compound & system & theory & remark & mean Born effective charge of Gd [e] & mean Born effective charge of Hf [e] & mean Born effective charge of O [e] \\
\hline
tetragonal P42/nmc HfO2 with Gd substituting 6.25% of the cation sites and charge-compensating vacancies on 1.56% of the O sites & in-plane lattice fixed to the polar phase's (111) plane at +2% biaxial strain, most stable orientation of this phase, one Hf30Gd2O63 special quasirandom structure & r²SCAN+rVV10 & the tetragonal cell is distorted, and is tetragonal only on average & 4.00 & 5.17 & -2.59 \\